- GeSi2N4 (Imma), +1.6% biaxial strain in the (001) plane: GGA-PBE longest distance from Si to its first shell of neighbours 1.954 Å, strain normal to the (001) plane -1.152 %
- Co1 Ni3 Si8 (R-3m): GGA-PBE (remark: doubtful: the result may have an error that comes from the set-up or the analysis) longest distance from Si to its first shell of neighbours 2.699 Å
- Ge1 Si3 Ti3 Zr1 (Pm), +1.5% biaxial strain in the (010) plane: GGA-PBEsol longest distance from Si to its first shell of neighbours 2.902 Å, strain normal to the (010) plane -1.127 %
- W2GeSi3 (Cm), +1% uniaxial strain along [001]: r²SCAN longest distance from Si to its first shell of neighbours 2.688 Å, mean transverse strain -0.186 %